First-principles data

With r2SCAN+rVV10, we obtain for the etch step (*O)2SiF2 + HF(g) → (*O)SiF3 + *OH (HF breaking the Si-O back bond, with a neighbouring group of the surface as the proton's relay; once the site has reacted with 1 HF) on amorphous SiO2 with 1.4 × 10¹⁴ free OH groups/cm² (Si site, starting coordination 2 F (1.58, 1.58 Å) + 2 O (1.59, 1.60 Å), rupture of the 1.60 Å bond, lateral cell area 1.45 nm²) (remark: this method missed its lab check on barriers; one patch of a glass that a learned potential made; one site of one small amorphous model; other bonds change too; the surface is metastable, as it has a lower form) an activation barrier (from the adsorbed state) of 1.35 eV, a transition-state energy (relative to the separated reactants) of 0.89 eV and an overall barrier (largest rise from any state to a later one) of 1.35 eV.